First-principles data

formula & case & method & remark & minimum segregation energy over all sites, relative to the most stable bulk Mo site (negative if bound) [eV] \\
\hline
Cl at the Σ3 (112)[1-10] CTB in BCC Mo & GB solute coverage = 1.37 atoms nm⁻² & r²SCAN & this method missed its lab check & -0.63 \\